Computed values

monoclinic hafnium oxide (space group P2_1/c), W–S complex (W_Hf–S_O), charge 0, spin 1, on the O site with 3 Hf at a mean 2.08 Å, about C1 symmetry, nucleus: Hf with 6 O at 2.03 to 2.25 Å and 1 S at 2.53 Å, 3.49 Å from the atom with the most spin
functional: HSE06
Voronoi spin population of the atom: 0.011 electrons
l = 0 projected spin population in the atom's PAW sphere: 0.001 electrons
net p-electron spin within the atom's projector augmented-wave sphere: 0.001 electrons
d contribution to the site's PAW-sphere spin magnetisation: 0.006 electrons

4H-SiC (space group P63mc), P on C's site next to interstitial O, 4H polytype, charge 0, spin 1/2, on the quasi-cubic site of C, about C1 symmetry, nucleus: C with 4 Si at 1.84 to 1.89 Å, 1.87 Å from the atom with the most spin
functional: PBEsol on HSE06 geometries
remark: this charge is never the stable one; probably depends on the cell's size; sensitive to the k-mesh
Voronoi spin population of the atom: 0.021 electrons